DFT-r2SCAN gives an O atom (bonded to 1 In and 2 Ga; 3.05 Å from the defect) at interstitial H (charge -1; as a hydroxyl; nearest metals Zn at 2.5 Å, In at 2.8 Å, Ga at 2.9 Å, In at 2.9 Å and Ga at 3.5 Å) in InGaZnO4 (amorphous, low density, 4.75 g/cm³) (remark: not checked against measurements; a learned potential made the glass; it may ionize in a larger cell; metals trap two of the electrons, and in HSE06 such forms are almost never as stable as charge +1; includes a lasting rearrangement of the glass; without the cell's charged background, about 0.2 eV higher per unit of positive charge; with the core hole its sign may differ) an initial-state chemical shift of the O 1s binding energy from its mean in the defect-free film of -0.27 eV and a defect-induced initial-state shift in the O 1s binding energy of the same atom of 0.27 eV.